DFT results

At the PBE0-D3(BJ)/SMD//B3LYP-D4 level, the aqueous cleavage of the Ga-N bond of [Ga(OH)3-NH2]⁻ (a cluster model of GaN in an alkali) by acid hydrolysis with H3O⁺ (3 extra explicit H2O, [etchant] = 1 M, hydrolysis pathway) (remark: this method missed its lab check; the change with temperature is unreliable; the metal has fewer neighbors than in many solids, so may react far more easily than its film; the metal may hold too few waters; ωB97M-V's barriers on metals are below measured ones) shows a log10 of the per-bond transition state theory rate in s⁻¹ at 80 °C in 1 M etchant of 6.7 and a log10 of the per-bond transition state theory rate in s⁻¹ at 160 °C in 1 M etchant of 7.9.
According to HSE06-D3(BJ)//r2SCAN+rVV10, the etch step (*N)2(*NH)SiF + HF(g) → (*N)(*NH)SiF2 + *NH (HF breaking the Si-N back bond (to *N)) on β-Si₃N₄(0001) with surface group densities of 6.0 nm⁻² for OH and 6.0 nm⁻² for NH (cell area 1.50 nm²) (remark: not checked against measurements; the surface is metastable, as it has a lower form) has a pre-reaction adsorption energy (negative = favorable) of -0.48 eV, a ΔE_rxn from isolated reactants to product of 0.27 eV and an E(product) − E(separated reactants) at the best site found of -0.10 eV.
At the r2SCAN ΔSCF on r2SCAN+rVV10 geometries level, an S atom (in CH3OS; bonded to O and C, and to 2 Mo of the surface) of reacted MeSO3H (split into CH3OS (on Mo), O (on Mo) and OH (on Mo)) on bare Mo(110) (coverage 0.89 per nm²) (remark: its lab check passed, but had no case like this; other products may be lower) shows a S 2p3/2 core-level binding energy relative to EF (calibrated against one experimental peak) of 164.38 eV.
According to r²SCAN, an In atom (bonded to 5 O; 3.49 Å from the defect) at interstitial H (charge -1; as H on metal; nearest metals Zn at 1.7 Å, Zn at 1.7 Å, Ga at 2.8 Å, Zn at 3.4 Å and Ga at 3.5 Å) in amorphous InGaZnO₄ (remark: not checked against measurements; a learned potential made the glass; usually not the lowest form at this charge; includes a lasting rearrangement of the glass; without the cell's charged background, about 0.2 eV higher per unit of positive charge; with the core hole its sign may differ) has an initial-state indium 1s core-electron binding energy minus its mean value in the film without defects of -0.30 eV and an initial-state In 1s core-level binding energy shift relative to the same atom in the defect-free structure of 0.05 eV.
According to PBEsol ΔSCF on HSE06 geometries, an O atom (bonded to 2 Si at 1.77 to 1.79 Å and 1 Al at 1.91 Å; 4.6 Å from the defect's centre; 0.4 Å into the amorphous Al2O3 from the interface) at an O vacancy (charge +2; 0.6 Å into the amorphous Al2O3 from the interface) in a stack of amorphous Al₂O₃/amorphous SiO₂ heterostructure (remark: atoms' shifts narrowly missed their lab check; one small model of the interface) has an EB − ⟨EB⟩ for O 1s (average taken inside the amorphous Al₂O₃ without the defect) of 2.83 eV, an oxygen 1s chemical shift excluding final-state screening, referred to the average photoemission line inside the amorphous Al₂O₃ film without the defect of 2.89 eV and a screening contribution to the O 1s binding-energy shift with respect to the average inside the a-Al₂O₃ without the defect of -0.06 eV.
At the r2SCAN+rVV10 level, wz-AlN:Zn,Hf with 16.7% Zn and 16.7% Hf as percentages of all cation sites ((0001) thin film under -2% biaxial strain, one quasirandom Al₃₂Zn₈Hf₈N₄₈ supercell) (remark: the same calculation in HSE06 missed its lab check) shows a calculated band gap Eg (counting any defect levels) of 2.22 eV.
At the HSE06 on r2SCAN geometries level, an In atom (bonded to 6 O at 2.08 to 2.28 Å) in amorphous mixed oxide of indium, gallium and zinc in the atomic proportions 1:3:2 (quenched, defect-free, sample ID 3) (remark: such values missed their lab check, which had only other elements; a learned potential made the glass; the sign means little, as η is near 1) shows a ¹¹⁵In quadrupolar coupling constant C_Q of -179 MHz.
At the RPBE on r2SCAN geometries level, a recoiling C atom in SiC (P63mc) (4H polytype, on one of the polytype's inequivalent sites, bonded to 4 Si, 192-atom cell at 0 K, kicked along [-0.03 -0.97 1 0.8], 57° from pointing at a bonded neighbour, on a line that passes 1.6 Å from the Si atom 4.1 Å ahead, one trajectory after a recoil of 22.6 eV) (remark: not checked against measurements) shows an excess energy of the relaxed damaged cell over the undamaged cell of 10.94 eV.
At the GGA-PBEsol level, 3-atom Co cluster on H-passivated Si(110) with one H per surface Si atom (lowest-energy motif found, surface reactions not excluded) (remark: the same calculation in r2SCAN+rVV10 missed its lab check; it reacts with the surface, and a lower structure may well be missing) shows an energy gain per atom on clustering of isolated adatoms (positive if clustering is favorable) of 0.60 eV, a formation energy per atom with respect to bulk metal of 0.90 eV and a per-atom atomization energy of the supported cluster, to free atoms and the bare surface of 4.92 eV.
According to rev-vdW-DF2, the band of the O-H stretch of OH bonded to two Al (one mode per cell) at the reacting site after the step O-H* + O-MoF5* → (O)2MoF4* + HF (earlier: MoF6 binds at O-H and loses F as HF) on hydroxylated (0001) surface of α-Al₂O₃ at a bridging OH coverage of 15.3 nm⁻² (1.4 nm² surface cell) (remark: such values missed their lab check in r2SCAN+rVV10; the product may have lower forms) has a harmonic frequency ω of 3690 1/cm.
At the ωB97X-D3(BJ) level, the product complex of the gas-phase silylation AlH(CH3)2 + Si2Cl6 → AlH(SiCl3)(CH3) + SiCl3CH3 (singlet) shows an entropy difference ΔS vs. free reactants (298 K, 1 bar) of -167.6 J/(mol K), an Al–Cl bond length (additional bond between the reactants) of 2.50 Å, a Mayer bond order of the extra aluminum–chlorine bond connecting the two reactant fragments of 0.37 and a Hirshfeld charge of the first reactant fragment of -0.02 e.
At the HSE level, a substitutional aluminum impurity at the hafnium site in polar orthorhombic HfO₂ (Pca2₁) (charge +1, spin 1, about C1 symmetry, nucleus: O with 3 Hf at 2.02 to 2.20 Å, 2.65 Å from the atom with the most spin) (remark: a lower, rearranged state exists; the electron may be partly the host's own) shows a ¹⁷O principal hyperfine coupling constant (smallest in magnitude) of 0.29 MHz, a ¹⁷O HFC principal value Aii (second largest in magnitude) of 0.64 MHz, a principal component of A(¹⁷O) with the largest absolute value of -14.2 MHz and a core-polarization contribution to the ¹⁷O isotropic hyperfine coupling constant of 4.11 MHz.
At the LC-ωPBE-D3(BJ)/SMD//B3LYP-D4 with no outer waters and a literature proton hydration energy level, the aqueous half-reaction [Co(H2O)6]³⁺ + e⁻ ⇌ [Co(H2O)6]²⁺ (remark: the same calculation in ωB97M-V/SMD missed its lab check; the method's mean absolute error on like measurements is 0.44 V) shows a standard reduction potential vs. SHE of 2.76 V.
According to r²SCAN, an In atom (bonded to 5 O; 2.53 Å from the defect) at an O vacancy holding one H (charge -1; as H on metal; the missing O was bonded to 3 In and 1 Zn; nearest metals Zn at 1.8 Å, In at 1.8 Å, In at 2.2 Å, Zn at 2.9 Å and In at 3.2 Å) in amorphous In-Zn oxide (In:Zn = 2:1) (remark: not checked against measurements; a learned potential made the glass; it may ionize in a larger cell; metals trap two of the electrons, and in HSE06 such forms are almost never as stable as charge +1; without the cell's charged background, about 0.2 eV higher per unit of positive charge; with the core hole its sign may differ) has an initial-state indium 1s core-electron binding energy minus its mean value in the film without defects of -0.38 eV and an initial-state In 1s core-level binding energy shift relative to the same atom in the defect-free structure of -0.28 eV.
At the GGA-PBEsol level, aluminum atoms randomly occupying tungsten lattice sites in W₂N (I4₁/amd) (6.2 defects per 100 lattice sites, i.e. 9% of the W sublattice) shows a calculated density of 16.6 g cm⁻³ and a relative volume difference from the pristine crystal with the same number of sites (uncertain by 0.5 percentage points or more) of -0.7 %.
At the r2SCAN+rVV10 level, polar orthorhombic (Pca21) Hf0.5Zr0.5O2 with Ca on 6.25% of the cation sites and compensating vacancies on 3.12% of the O sites ((111) film at +2% biaxial strain, one quasi-random Hf15Zr15Ca2O62 cell) (remark: not checked against measurements) shows an a of 5.288 Å, a unit-cell parameter b of 5.089 Å and a unit-cell dimension along the c axis of 5.134 Å.
According to r2SCAN+rVV10, MeOH adsorbed on Si0.5Ge0.5(100)-(2×1), with one H on each dimer atom (adsorbed as the whole molecule, 0.82 per square nanometre) (remark: one random arrangement of the alloy) has a nearest nonbonded approach of adsorbate H to surface Ge of 2.80 Å, a largest O-H bond length change upon adsorption of 0.004 Å, a largest C-O bond length change upon adsorption of 0.003 Å and a largest C-H bond length change upon adsorption of -0.001 Å.
At the r²SCAN level, vacancy-trapped hydrogen in Ti (P6₃/mmc) (H at a site neighboring 5 Ti) shows a shortest H-Ti interatomic distance of 1.95 Å, a distance from H to the nearest occupied ideal Ti lattice site of 1.95 Å and a distance from H to the nearest Ti vacancy of 2.2 Å.
According to GGA-PBEsol, monoclinic (P21/c) Hf0.5Zr0.5O2 with La on 12.5% of the cation sites and W on 6.25% of the cation sites (stress-free, one quasi-random Hf13Zr13La4W2O64 cell) (remark: not checked against measurements; the monoclinic phase is strongly distorted) has a mean optical dielectric constant of 5.19.
According to scalar-relativistic ωB97M-V, the P–K pair (neutral atoms, isolated) (lowest potential curve found, separated-atom asymptote set to zero) (remark: not checked against measurements) has an energy relative to the separated atoms at R = 0.15 Å of 10124.4 eV, an energy relative to the separated atoms at R = 0.2 Å of 5813.7 eV, an energy relative to the separated atoms at R = 0.25 Å of 3675.3 eV, an energy relative to the separated atoms at R = 0.3 Å of 2525.1 eV, an energy relative to the separated atoms at R = 0.35 Å of 1796.8 eV and an energy relative to the separated atoms at R = 0.4 Å of 1272.3 eV.
According to GGA-PBEsol, ZrO₂:(Sc,Ta) in the polar Pca2₁ phase, on 12.5% and 12.5% of cation sites respectively (unstressed, a single quasi-random Zr₂₄Sc₄Ta₄O₆₄ supercell, uniform P reversal in which polar and spacer layers trade places) (remark: not checked against measurements) has an E_reversed − E_initial (dopants fixed in place) of 2.1 meV per formula unit and a c-axis spontaneous polarization, half the polarization change on switching of 54.9 μC/cm2.
According to r²SCAN, hexagonal wurtzite AlN ((0001) layer under equibiaxial strain of +2%, domain-wall-free polarity inversion through the h-BN-like layered structure) has a c-axis spontaneous polarization, half the polarization change on switching of 125.4 μC/cm2.
According to ωB97M-V//ωB97X-D3(BJ), the oxidative addition reaction Ru(CO)₃ + H₂O → RuH(OH)(CO)₃ in the gas phase (remark: this method missed its lab check on activation energies) has an enthalpy of activation at 298 K (singlet pathway, from separated reactants) of -8.4 kJ/mol.
At the ωB97X-D3(BJ) level, gaseous Al(OSiF(OSiH3)2)(CH3CH(CH3)O)(CH3) shows a dipole moment μ of 4.69 D.
At the r²SCAN level, Cu-site Si in amorphous Cu₅₀Ta₅₀ (mean value over the sites sampled) (remark: not checked against measurements; a learned potential made the glass; only 2 sites gave a value) shows an E_sub (vs. bulk Si and bulk Cu) of -1.14 eV.
At the detailed balance with unit sticking on RPBE//rev-vdW-DF2 level, CH₃CHO on Ir(211) (remark: the same calculation in rev-vdW-DF2 missed its lab check on binding energies) shows a log10 of the rate constant for desorption in s⁻¹ at 200 °C of 9.2, a log10 of the rate constant for desorption in s⁻¹ at 300 °C of 10.7 and a log10 of the rate constant for desorption in s⁻¹ at 400 °C of 11.6.
At the HSE06-D3(BJ)//r2SCAN+rVV10 level, the reaction [C5H9O2]* + Ru(tmm)(CO)3 → [C5H9O2]Ru(tmm)(CO)2* + CO (Ru(tmm)(CO)3 = tricarbonyl(trimethylenemethane)ruthenium) at a full inhibitor layer of pivalic acid (bound by tBuCOOH + OH* → C5H9O2* + H2O; 2.8 per nm²), less one molecule per cell, on a-SiO₂ (4.1 OH/nm²) (surface cell area 1.45 nm²) (remark: not checked against measurements; one patch of a glass that a learned potential made; the slab has a lower form) shows a reaction energy from the separated reactants to the adsorbed products of 0.80 eV and an energy of the separated products relative to the separated reactants of 0.99 eV.
According to ωB97X-D3(BJ), gaseous Ru(tBu-dad) (name: (1,4-di-tert-butyl-1,4-diazabutadiene)ruthenium) (remark: a ground state's spin is unsure) has a r(Ru-N) (center to ligand) of 1.891 Å and an angle N-Ru-N of 83 deg.
According to RPBE + Boltzmann transport with electron-phonon scattering, β-AlNi (remark: the same calculation in r2SCAN missed its lab check on Hall coefficients for a constant mean free path) has an initial slope dρ_H/dB of the ordinary Hall resistivity at 295 K (negative if electron-like) of 0.341 ×10⁻¹⁰ m³/C and a 295 K carrier Hall mobility (phonon scattering only) of 5.7 cm² V⁻¹ s⁻¹.
At the RPBE//rev-vdW-DF2 level, the reaction AlH2(acac)* → AlH(acac)* + H* on Cu(111) (acac: acetylacetonate) (remark: this method puts whole depositions too far uphill) shows a reaction energy relative to isolated adsorbed species, without coadsorbate interactions of -0.26 eV.
According to LDA on r2SCAN+rVV10 geometries, a vacuum-separated Hf₀.₅Zr₀.₅O₂ (010) slab containing 8 cation planes and constructed from the non-centrosymmetric orthorhombic structure (space group Pca2_1) (c as the polar axis, Hf layers alternating with Zr layers, each surface carrying 2 adsorbed H₂O per 27 Å²) (remark: not checked against measurements) has a ΔE vs. bulk m-phase (P21/c) and free H₂O at 0 K of -44.0 meV per cation and a bulk energy of the parent phase with respect to monoclinic P21/c bulk of 43.3 meV per cation.
At the ωB97X-D3(BJ) level, gaseous NiF(dmamp)⁺ (doublet, cation of: (1-dimethylamino-2-methyl-2-propoxo)fluoronickel) shows a zero-point vibrational energy of 5.607 eV.